DFT results

An O atom (bonded to 2 In and 1 Ga at 1.83 to 2.15 Å) in amorphous indium gallium zinc oxide with an atomic ratio of In:Ga:Zn = 2:2:1 (non-defective cell, melt-quench realization 4) was studied in r²SCAN with semicore states (remark: such values missed their lab check; a learned potential made the glass), where its ¹⁷O C_Q equals -4.63 MHz.
Substitutional Ag (Ag(Si)) in Si (atoms exchanged with reservoirs of the pure elements) was studied in r²SCAN with HSE06 band edges (remark: not checked against measurements), where its formation energy with the Fermi level at midgap equals 2.75 eV and its q minimizing the formation energy E_f(q) at EF = Eg/2 above the VBM equals 0.00 e.
The reaction WCl5 → WCl4* + Cl* at a full inhibitor layer of acetylacetone (enol) (bound by Hacac → C5H7O2* + ½ H2; 2.7 per nm²), less one molecule per cell, on clean (110) facet of W (simulation cell cross-section 1.48 nm²) was studied in rev-vdW-DF2//r²SCAN+rVV10 (remark: not checked against measurements), where its ETS relative to the separated reactants equals -5.37 eV, its activation barrier relative to the adsorbed state equals 0.25 eV and its energy of the adsorbed products relative to the separated reactants equals -5.38 eV.
Within CCSD(T)//ωB97X-D3(BJ), gaseous WFCl (name: chlorofluorotungsten) (remark: not checked against measurements; includes a large, rough spin-orbit shift; a ground state's spin is unsure) is found to have a vertical ionization energy of 8.34 eV.
the aqueous conversion of [Cu(C5HF6O2)(H2O)2] (distorted tetrahedral, singlet, ligand bound by 2 carbonyl O) to [Cu(C5HF6O2)(H2O)] (T-shaped, singlet, ligand bound by 2 carbonyl O) (balanced by liquid water; ligand, in any protonation state: hexafluoroacetylacetonate) was studied in PBE0-D3(BJ)/SMD//B3LYP-D4 with no outer waters (remark: not checked against measurements), where its ΔG°(25 °C) equals -7.0 kJ/mol.
Within r²SCAN on r²SCAN+rVV10 geometries, reacted thiophene (rearranged) on bare Rh(111) (coverage 1.01 per nm²) (remark: other products may be lower) is found to have a post-adsorption work function φ of 4.42 eV.
sulfur at the [1-10] tilt Σ3 (112) symmetric coincidence-site-lattice grain boundary in BCC Mo (area per solute atom of 0.73 nm²) was studied in r2SCAN (remark: only its sign was checked against measurements), where its ΔW_sep per solute atom (Rice-Wang), as-cleaved solute site, negative for embrittlement equals -3.16 eV and its work of separation with solute minus that without, per area (solute not moved to another surface site after cleavage) equals -0.69 J m⁻².
An O atom (bonded to 4 In at 2.07 to 2.33 Å) in amorphous indium gallium zinc oxide with an atomic ratio of In:Ga:Zn = 2:1:1 (non-defective cell, melt-quench realization 6) was studied in r²SCAN with semicore states (remark: such values missed their lab check; a learned potential made the glass; the sign means little, as η is near 1), where its ¹⁷O C_Q equals -2.55 MHz.
a bilayer of WSSe (S-W-Se from the bottom) in AbA BaB stacking (stacking order: bottom → top, anions: uppercase) was studied in optB86b-vdW (remark: not checked against measurements; sensitive to the choice of valence shells), where its van der Waals gap (distance between facing atomic planes) equals 3.133 Å.
Within r2SCAN, the (111) face of RuSi in #221 (asymmetric 16.8 Å slab cleaved across an interlayer gap of 0.84 Å to expose ruthenium and silicon faces, positions optimized in the 1×1 cell, silicon face, Si atom nearest the vacuum) is found to have an outward displacement from the ideal bulk position of -0.09 Å, an in-plane displacement from the bulk position of 0.00 Å, a Bader charge of 0.46 e and a minimum Si-Ru distance of 2.482 Å.
Within PBE0-D3(BJ)//ωB97X-D3(BJ), ion-pair dissociation of gaseous La(OH) into La⁺ and OH⁻ by electron impact (remark: not checked against measurements; an atom's spin-orbit lowering may be too small) is found to have a thermochemical onset at 0 K of 9.13 eV.
Within rev-vdW-DF2, scission of SiCH3* into CH3* and Si* on an Si-terminated Mo3Si(110) surface (remark: this method missed its lab check) is found to have an activation barrier relative to the adsorbed reactant of 1.04 eV.
Within B2GP-PLYP-D3(BJ)//ωB97X-D3(BJ), gaseous CH2ClBr (name: bromochloromethane) (remark: not checked against measurements) is found to have an AEA to a weakly bound anionic complex of fragments of 0.93 eV.
An ordered monolayer of the thiol C12H26S (R-SH → RS* + ½ H2, R = dodecyl) on clean Ta(110) single-crystal surface was studied in r²SCAN+rVV10 on rev-vdW-DF2 geometries (remark: this kind of calculation missed its lab check), where its packing density with the lowest energy per molecule among 3.72, 4.35 and 5.21 equals 3.72 molecules/nm².
Within LAK ΔSCF on r²SCAN geometries, an In atom (with a share of the trapped electrons; neighbours O at 2.19, 2.25 and 2.28 Å; nearest metal In at 2.80 Å; 1.86 Å from the defect) at an O vacancy (charge 0; the missing O was bonded to 2 In and 1 Ga; nearest metals In at 1.9 Å, In at 1.9 Å, Ga at 3.0 Å, In at 3.1 Å and Ga at 3.5 Å) in a-InGaZnO4 (remark: not checked against measurements; a learned potential made the glass) is found to have an In 3d chemical shift in binding energy, referenced to the average of all In sites in the defect-free film of -0.15 eV.
Within r2SCAN, Ru in #194 ([1-100] shear on (0001) at fixed hydrostatic p = 8 GPa, other σij relaxed, σ and ε taken with respect to the unsheared state at p) is found to have a volumetric strain at a shear strain of 17.5% of 1.4 %.
A Zn atom (bonded to 4 O at 1.95 to 1.99 Å) in amorphous In-Ga-Zn oxide (In:Ga:Zn = 1:1:2) (defect-free, quenched sample 2) was studied in LAK on r²SCAN geometries (remark: such values missed their lab check; a learned potential made the glass), where its ⁶⁷Zn quadrupole coupling C_Q (eQV_zz/h) equals -13.5 MHz.
the aqueous cleavage of the B-F bond of [B(OH)F2-F]⁻ by water (3 further explicit waters, in pure water, dissociative path) was studied in ωB97M-V/SMD//B3LYP-D4 (remark: this method missed its lab check; no saddle was found, so a constrained structure stands in for it), where its Gibbs energy of the first transition state relative to the separated reactants (B-F breaks, 25 °C) equals 91.2 kJ/mol.
Within ωB97X-D3(BJ), gaseous Ir(MeCp)⁺ (doublet, cation of: (methylcyclopentadienyl)iridium) is found to have a minimum Ir–C distance between central atom and ligand of 2.106 Å and a longest Ir(center)–C(ligand) distance of 2.193 Å.
Within RPBE, an ordinary Si-Si bond close to the interface of SiO2 with Si0.5Ge0.5(001) coherently strained to Si (1.6 Å into the Si0.5Ge0.5 from interface 1, total charge 0, reaction: Si-Si + HF → Si-F + H-Si) (remark: one path at one site in one model; not checked against measurements) is found to have an energy change from the isolated neutral site and gaseous HF to the initial state of 0.14 eV and an energy of the transition state with respect to the neutral site plus free HF of 1.99 eV.
a dangling bond of Si3≡C• type near the Al2O3/4H-SiC(0001) interface (1.0 Å into the 4H-SiC from interface 2, the C face, (000-1), of 4H-SiC against Al2O3, total charge 0, reaction: among the atoms of C• + H2, a step that breaks C-H and Al-H and forms C-H, Al-H and Al-H) was studied in r2SCAN (remark: one path at one site in one model; a more direct path may be much lower; an end point may not be fully relaxed; more than one step, with one saddle converged; the path dips below its start; only H's modes are counted; the same calculation in HSE06 missed its lab check), where its zero-point energy of the transition state minus that of the reactant state, with hydrogen equals -0.073 eV, its zero-point energy correction to the forward activation energy, with deuterium equals -0.051 eV, its ΔZPE‡_rev (H) equals -0.115 eV, its ZPVE correction to the reverse reaction barrier with D equals -0.081 eV, its zero-point vibrational energy (ZPVE) correction to the energy of reaction, with H equals 0.043 eV and its reaction ZPE change, products minus reactants, with D equals 0.030 eV.
an intermediate of the gas-phase ligand exchange IrCp(CO)2 + AlCl3 → IrCl(CO)2 + AlCpCl2 (singlet spin state, old bonds retained alongside the new) was studied in PW6B95-D3(BJ)//ωB97X-D3(BJ) (remark: not checked against measurements), where its relative enthalpy at 298 K (vs. separated reactants) equals -19.6 kJ/mol.
MoP in #187 was studied in r²SCAN + Boltzmann transport with electron-phonon scattering (remark: this method missed its lab check on Hall coefficients for a constant mean free path), where its ordinary RH at 295 K (H ∥ a, low-field limit, negative if electron-like) equals 1.04 ×10⁻¹⁰ m³/C, its low-field ordinary Hall coeff. (295 K, B ∥ c, n-type negative) equals -3.86 ×10⁻¹⁰ m³/C, its ordinary Hall coefficient R0 in the weak-field limit at 295 K, averaged over directions (negative for electron-like carriers) equals -0.592 ×10⁻¹⁰ m³/C and its phonon-limited Hall mobility at 295 K from direction-averaged transport coefficients equals 5.4 cm² V⁻¹ s⁻¹.
the gas-phase protolysis WH2Cp2 + HCOOH → WH(HCOO)Cp2 + H2 was studied in r²SCAN-D4//ωB97X-D3(BJ) (remark: the same calculation in ωB97M-V missed its lab check on activation energies), where its enthalpy of the singlet transition state relative to the separated reactants at 298 K equals 135.2 kJ/mol.
Within LC-ωPBE-D3(BJ)/SMD//B3LYP-D4 with no outer waters, the aqueous conversion of [Hg(C2H8N2)(H2O)3]²⁺ (distorted square pyramidal, singlet, ligand bound by 2 amine N) to [Hg(C2H9N2)(OH)]²⁺ (linear, singlet, ligand bound by 1 amine N, protonated at amine N) (balanced by liquid water; ligand, in any protonation state: ethylenediamine) (remark: not checked against measurements) is found to have a ΔG°(25 °C) of -21.6 kJ/mol.
Within r²SCAN+rVV10, P42/nmc-phase Hf0.5Zr0.5O2 whose cation sites are 6.25% Sr and whose O sites are 3.12% vacant, the vacancies compensating the dopant (relaxed lattice parameters and positions (zero stress), one Hf15Zr15Sr2O62 SQS, no configurational averaging) (remark: the tetragonal cell is distorted, and is tetragonal only on average) is found to have a mean Z* of Sr of 2.60 e, a mean Z* of Hf of 5.22 e, a mean Z* of Zr of 5.33 e and a mean Z* of O of -2.64 e.
gaseous ZrCpF3⁻ (doublet, anion of: (cyclopentadienyl)trifluorozirconium) was studied in ωB97X-D3(BJ), where its Hirshfeld charge on Zr equals 0.47 e, its net Hirshfeld charge on the C₅H₅ ligand equals -0.37 e, its lowest net atomic charge on F from Hirshfeld population analysis equals -0.38 e, its highest Hirshfeld charge on any F atom equals -0.36 e, its integrated spin density on the Zr atom (Hirshfeld partitioning) equals 0.74 and its Hirshfeld spin population of the cyclopentadienyl (Cp) group equals 0.17.
The V_Ir–P complex in IrAl in #221 (8 Al and 6 Ir around the P atom, energy to form the vacancy counted, P2 gas as the P source, removed Ir placed in a pure Ir reservoir) was studied in RPBE on rescaled r²SCAN geometries (remark: not checked against measurements; the real crystal is probably full of vacancies, unlike this ideal one), where its heat of solution without zero-point correction equals 2.46 eV and its dissolution energy with r2SCAN zero-point correction equals 2.48 eV.
octafluorocyclobutane adsorbed on bare Ge(100), with buckled dimers (p(2×2)) (associative (non-dissociative) adsorption at 0.78 nm⁻²) was studied in HSE06-D3//r²SCAN+rVV10 (remark: the same calculation in r2SCAN+rVV10 missed its lab check), where its ΔE_ads (negative means binding) equals -0.35 eV.
Si diffusing by the vacancy mechanism in NbN in #187 (substitutional on the N site, paired with a N vacancy, chemical potentials limited by the elemental phases or spontaneous vacancy formation, competing compounds neglected) was studied in PBEsol on r²SCAN geometries (remark: the same calculation in r2SCAN missed its lab check; diffusion in real samples may be far faster), where its activation energy of diffusion with equilibrium vacancies, Nb-rich equals 4.97 eV and its activation energy of diffusion with equilibrium vacancies, N-rich equals 7.63 eV.
a polar o-phase (Pca21) HfO2 (011) film with 8 layers of metal ions and vacuum on both sides (polar axis along c, 4 H2O adsorbed on each surface per 37 Å² cell) was studied in one-shot HSE06 on r²SCAN+rVV10 orbitals and geometries (remark: not checked against measurements; some molecules are loosely bound and turn easily; sensitive to the arrangement of H; the k-mesh can miss a band edge), where its ionization potential of the positively poled surface equals 5.43 eV, its ionization potential of the negatively polarized surface equals 6.75 eV, its χ (P⁺ surface) equals 0.95 eV, its Eea (negatively polarised face) equals 2.27 eV and its calculated energy gap (counting any surface states) equals 4.48 eV.
A Zn atom (bonded to 4 O at 1.95 to 2.00 Å) (the higher in coupling of 2 such) in amorphous indium gallium zinc oxide with an atomic ratio of In:Ga:Zn = 5:1:6 (non-defective cell, melt-quench realization 1) was studied in r2SCAN (remark: such values missed their lab check; a learned potential made the glass), where its ⁶⁷Zn quadrupole coupling C_Q (eQV_zz/h) equals 12.4 MHz and its quadrupolar asymmetry equals 0.67.